First-principles data

La3YSc4O12 [Pm], at 300 K by DFT (r2SCAN) → cubic-to-harmonic force ratio in percent at classical thermal displacements 13, % of heat-carrying phonon scattering from 4ph processes 8, percentage contribution of tunneling to thermal conductivity 13